Computed values

formula; space group; system; functional; remark; result
KLaO₂; R-3m; absolute temperature 300 K; DFT-r2SCAN; -; "wavenumber below which modes carry 50% of the heat in a polycrystal with 100 nm grains 88 1/cm; wavenumber below which modes carry 90% of the heat in a polycrystal with 100 nm grains 239 1/cm"
Sc2Se3; R-3; -; DFT-r2SCAN; -; "average on-site harmonic force constant for scandium 116 N/m; average on-site harmonic force constant for selenium 103 N/m"
LT-zirconium(IV) molybdate; -; -; DFT-r2SCAN; -; "rms atomic displacement of zirconium per Cartesian direction at 298 K 0.087 Å; rms atomic displacement of molybdenum per Cartesian direction at 298 K 0.100 Å; rms atomic displacement of oxygen per Cartesian direction at 298 K 0.147 Å"
low-temperature La₂WO₆; -; -; DFT-r2SCAN; signs depend on the cell's orientation; "piezoelectric strain tensor component d14 -9.4 pC/N; piezoelectric strain tensor component d25 -10.6 pC/N; piezoelectric strain tensor component d36 8.7 pC/N"